{"compound": "tetragonal Ni2Ir3Ga3 intermetallic", "space_group": "P4/mmm", "method": "r²SCAN", "modulus of rigidity [GPa]": 93, "Young's modulus of elasticity [GPa]": 246}
{"compound": "triclinic Mn13Ge2 (manganese germanide)", "space_group": "P-1", "system": "(100) face", "method": "r²SCAN", "work function φ [eV]": 4.40}